We ran GFN1-xTB (tight binding) on Mo3 S8 W1 (space group P$\bar{6}$m2) and found that its electron effective mass is 0.89 m_e. When K3 Nb1 O9 Ta2 (space group P4/mmm) (+2.25% shear strain between [100] and [001]) is calculated with r²SCAN, the electron effective mass is 0.44 m_e. When O6 Pb2 Sn1 Ti1 (space group P4/mmm) is calculated with LAK (remark: doubtful), the electron effective mass is 0.80 m_e. When Ca1 Cd1 F4 (space group R$\bar{3}$m) (+0.75% biaxial strain in the (10-10) plane) is calculated with GLLB-SC, the electron effective mass is 0.71 m_e. We ran rSCAN on Ba3 Hf1 O9 Ti2 (space group Amm2) (+2% uniaxial strain along [001], other dimensions held) and found that its electron effective mass is 1.01 m_e. We ran r²SCAN+rVV10 on ZrGeO4 (space group I-4m2) and found that its electron effective mass is 0.58 m_e. When C1 K1 N1 O1 (space group R3m) is calculated with LDA, the electron effective mass is 0.65 m_e. When Ca1 O6 Pb1 Ti1 Zr1 (space group Pm) (+2% biaxial strain in the (010) plane) is calculated with SCAN (remark: doubtful), the electron effective mass is 1.18 m_e.